r2SCAN with the gap of HSE06, with independent particles predicts that stannite CuZn2GaSe4 (gap: HSE06, wavelength: 193, period: 100, width: 30, height: 250) has a film's refractive index n at 193 nm of 2.93 and a film's extinction coefficient k at 193 nm of 1.59.

r2SCAN, with independent particles gives TiVN2 in R-3m (gap: HSE06, wavelength: 193, period: 100, width: 30, height: 150) a film's refractive index n at 193 nm of 2.27 and a film's extinction coefficient k at 193 nm of 1.91.

r2SCAN+U with the gap of VASP's G0W0 from r2SCAN, with independent particles gives Mn3Nb6O11 in P-3m1 (gap: G0W0, wavelength: 193, period: 100, width: 30, height: 150) a film's refractive index n at 193 nm of 2.03 and a film's extinction coefficient k at 193 nm of 1.19.

r2SCAN, with independent particles predicts that CuAsO4 in Cmcm (gap: HSE06, wavelength: 193, period: 100, width: 30, height: 150) has a film's refractive index n at 193 nm of 1.80 and a film's extinction coefficient k at 193 nm of 0.57.

r2SCAN with the gap of G0W0 from r2SCAN, with independent particles predicts that La2MgO4 in Cmce (gap: G0W0, wavelength: 193, period: 100, width: 30, height: 150) has a film's refractive index n at 193 nm of 2.52 and a film's extinction coefficient k at 193 nm of 0.02.

r2SCAN with the gap of G0W0 from r2SCAN, with independent particles gives NdScO3 in Pnma (gap: G0W0, wavelength: 193, period: 100, width: 30, height: 150) a film's refractive index n at 193 nm of 2.45 and a film's extinction coefficient k at 193 nm of 0.00.

r2SCAN, with independent particles gives ScFe3Si2 in Pmmn (gap: HSE06, wavelength: 193, period: 100, width: 30, height: 150) a film's refractive index n at 193 nm of 1.80 and a film's extinction coefficient k at 193 nm of 1.97.

r2SCAN, with independent particles gives Fe2VSi in Fm-3m (gap: HSE06, wavelength: 193, period: 100, width: 30, height: 150) a film's refractive index n at 193 nm of 1.80 and a film's extinction coefficient k at 193 nm of 2.04.

r2SCAN, with independent particles predicts that ZrCo3Si2 in C2/m (gap: HSE06, wavelength: 193, period: 100, width: 30, height: 150) has a film's refractive index n at 193 nm of 1.88 and a film's extinction coefficient k at 193 nm of 1.96.

r2SCAN, with independent particles predicts that Sb4Te3 in R-3m (gap: HSE06, wavelength: 193, period: 100, width: 30, height: 150) has a film's refractive index n at 193 nm of 1.34 and a film's extinction coefficient k at 193 nm of 1.58.

r2SCAN+rVV10 with the gap of G0W0 from r2SCAN, with independent particles predicts that rosiaite-type CaSb2O6 (gap: G0W0, wavelength: 193, period: 100, width: 30, height: 150) has a film's refractive index n at 193 nm of 2.13 and a film's extinction coefficient k at 193 nm of 0.11.

r2SCAN+U with the gap of HSE06, with independent particles gives Sr2GaNbO6 in I4/m (gap: HSE06, wavelength: 193, period: 100, width: 30, height: 200) a film's refractive index n at 193 nm of 2.16 and a film's extinction coefficient k at 193 nm of 1.23.